Calculated properties

## Ni8Cu3 (C2/m), (100)-oriented surface, film thickness 3.8 Å
GGA-PBEsol results
work function: 4.93 eV

## SrIn5 (P6/mmm), (11-20) surface, 10.3 Å film
r2SCAN meta-GGA results
mean distance to the nearest neighbour: 3.114 Å
distance between the film's outermost nuclei: 7.778 Å
shortest distance between two atoms: 2.911 Å

## antiperovskite Ca3SnO, In on the Ca site, 1 out of 21
N12 results
calculated gap between filled and empty levels: 0.000 eV

## Hf5Ge4 (P63/mcm)
TPSS results
density of states within about 0.4 eV of the Fermi level: 0.451 states/eV per atom